Ba2Zn3AlGe4 in P-4m2, #115 was studied in r2SCAN meta-GGA, where its mean atoms-in-molecules (AIM) charge on Ba equals 1.24 e, its mean atoms-in-molecules (AIM) charge on Zn equals 0.09 e, its mean atoms-in-molecules (AIM) charge on Al equals 1.34 e and its mean atoms-in-molecules (AIM) charge on Ge equals -1.02 e.
Rb2CuBrCl3 in Aea2, #41 was studied in r2SCAN+U+rVV10, where its mean atoms-in-molecules (AIM) charge on Rb equals 0.86 e, its mean atoms-in-molecules (AIM) charge on Cu equals 0.97 e, its mean atoms-in-molecules (AIM) charge on Br equals -0.66 e and its mean atoms-in-molecules (AIM) charge on Cl equals -0.68 e.
Ti6Fe5Co in Cmmm, #65 was studied in r2SCAN meta-GGA, where its mean atoms-in-molecules (AIM) charge on Ti equals 1.29 e, its mean atoms-in-molecules (AIM) charge on Fe equals -1.30 e and its mean atoms-in-molecules (AIM) charge on Co equals -1.28 e.
Within r2SCAN meta-GGA, NbCuGe in I4/mmm, #139 is found to have a mean atoms-in-molecules (AIM) charge on Nb of 1.00 e, a mean atoms-in-molecules (AIM) charge on Cu of -0.13 e and a mean atoms-in-molecules (AIM) charge on Ge of -0.87 e.
La2Pt8B in Amm2, #38 was studied in r2SCAN meta-GGA, where its mean atoms-in-molecules (AIM) charge on La equals 1.76 e, its mean atoms-in-molecules (AIM) charge on Pt equals -0.49 e and its mean atoms-in-molecules (AIM) charge on B equals 0.43 e.
C12H14Cl2N2O2 in C2/c, #15 was studied in r2SCAN+rVV10, where its mean atoms-in-molecules (AIM) charge on C equals 0.32 e, its mean atoms-in-molecules (AIM) charge on H equals 0.14 e, its mean atoms-in-molecules (AIM) charge on O equals -1.27 e, its mean atoms-in-molecules (AIM) charge on N equals -1.31 e and its mean atoms-in-molecules (AIM) charge on Cl equals -0.29 e.
Sc3HfC2Se2 in P3m1, #156 was studied in r2SCAN meta-GGA, where its mean atoms-in-molecules (AIM) charge on Sc equals 1.72 e, its mean atoms-in-molecules (AIM) charge on Hf equals 1.95 e, its mean atoms-in-molecules (AIM) charge on C equals -2.22 e and its mean atoms-in-molecules (AIM) charge on Se equals -1.33 e.
Tl3MnSn2Se6 in C2/m, #12 was studied in r2SCAN+rVV10, where its mean atoms-in-molecules (AIM) charge on Tl equals 0.52 e, its mean atoms-in-molecules (AIM) charge on Mn equals 1.17 e, its mean atoms-in-molecules (AIM) charge on Sn equals 1.23 e and its mean atoms-in-molecules (AIM) charge on Se equals -0.87 e.
MgZrRh2 in P4/mmm, #123 was studied in r2SCAN meta-GGA, where its mean atoms-in-molecules (AIM) charge on Mg equals 1.58 e, its mean atoms-in-molecules (AIM) charge on Zr equals 1.65 e and its mean atoms-in-molecules (AIM) charge on Rh equals -1.61 e.
LiAc2InS5 in Cmc21, #36 was studied in r2SCAN meta-GGA, where its mean atoms-in-molecules (AIM) charge on Li equals 0.90 e, its mean atoms-in-molecules (AIM) charge on In equals 1.36 e, its mean atoms-in-molecules (AIM) charge on Ac equals 2.10 e and its mean atoms-in-molecules (AIM) charge on S equals -1.29 e.
Within r2SCAN meta-GGA, Cd2PCl2 in P21/c, #14 is found to have a mean atoms-in-molecules (AIM) charge on Cd of 0.91 e, a mean atoms-in-molecules (AIM) charge on P of -0.49 e and a mean atoms-in-molecules (AIM) charge on Cl of -0.67 e.
LaRh2Bi3 in Pmc21 was studied in r2SCAN meta-GGA, where its mean atoms-in-molecules (AIM) charge on La equals 1.43 e, its mean atoms-in-molecules (AIM) charge on Rh equals -0.81 e and its mean atoms-in-molecules (AIM) charge on Bi equals 0.06 e.